Calculated properties

r²SCAN on r²SCAN+rVV10 geometries predicts that a C atom (bonded to 3 H and C) of intact adsorbed BuNH2 on clean (110) surface of molybdenum (adsorbed at an areal density of 0.89/nm²) (remark: the hole is probably overscreened in this small cell) has a Bader charge on C in the core-hole state, including the charge of the hole of -1.11 e and a gain in QTAIM electron population of the adsorbate due to the core hole (exaggerates the charge transfer) of 0.33.

LDA on r²SCAN+rVV10 geometries gives a free-standing (110) film of 4 cation layers cut from rutile (P42/mnm) TiO2 (2×1 cell, with 1 NH3 taken up on each face per 38 Å² cell) (remark: not checked against measurements) a surface energy γ (mean of both faces, relative to the crystal and free NH3 at 0 K) of 0.20 J/m2 and a reaction energy per NH$_{3}$ taken up by the bare film (negative if exothermic) of -1.367 eV.

r²SCAN+rVV10 on rescaled rev-vdW-DF2 geometries predicts that Si in place of one Al atom 4.7 Å below the Al-terminated θ-CuAl2(001) surface (remark: the same calculation in rev-vdW-DF2 missed its lab check on pure metals) has a substitution energy of Si for Al relative to bulk Si and bulk Al of 0.59 eV.

PBE0-D3(BJ)//ωB97X-D3(BJ) predicts that the gas-phase dissociative ionization e⁻ + tmeda → (CH3)2NCH2CH2N(CH2)CH3 + H⁺ + 2 e⁻ (parent molecule: tetramethylethylenediamine) has a thermodynamic threshold (T = 0 K) of 17.34 eV.